Simulation summary

HISS predicts that O on N's site with added H near the interface of Al2O3 on Al0.25Ga0.75N(0001) (3.6 Å into the Al0.25Ga0.75N from interface 1, the Ga face, (0001), of Al0.25Ga0.75N against Al2O3) (remark: one site in one model; a metastable level in HSE06; the passivant doesn't stay bonded at the defect; the same calculation in HSE06 missed its lab check) has a transition level above valence band of Al0.25Ga0.75N (+2/+1) of 3.98 eV and a transition level above valence band of Al0.25Ga0.75N (+1/0) of 1.47 eV.

DFT (r2SCAN) predicts that interstitial H near the interface of Si3N4 on the polar faces of Al0.25Ga0.75N (0.1 Å into the amorphous Si3N4 from interface 2, the N face, (000-1), of Al0.25Ga0.75N against Si3N4, bonded to 1 N at charge +1, bonded to 1 Si at charge -1) (remark: one site in one model; one charge is only metastable; includes a wider rearrangement of the stack; its depth differs with its charge; the same calculation in HSE06 missed its lab check) has a transition level above valence band of Al0.25Ga0.75N (+1/-1) of 3.07 eV.

DFT (r2SCAN) gives a •N≡Al2Ga dangling bond with an added F, near the interface of SiO₂ on polar-face Al₀.₂₅Ga₀.₇₅N (1.0 Å into the Al0.25Ga0.75N from interface 2, the N face, (000-1), of Al0.25Ga0.75N against SiO2) (remark: one site in one model; a lower structure may be missing; the passivant doesn't stay bonded at the defect; the defect moves or rebonds away from this site; the same calculation in HSE06 missed its lab check) a transition level above valence band of Al0.25Ga0.75N (0/-1) of 1.15 eV and a transition level above valence band of Al0.25Ga0.75N (-1/-2) of 1.78 eV.